With PET-OMat-S (machine-learned potential), we obtain for Ta4Nb2C5 [C2/m] a formation enthalpy of -0.65 eV per atom.
With DFT-HSE06, we obtain for Hf2ZrSnO8 [P-42m] a formation enthalpy of -3.16 eV per atom.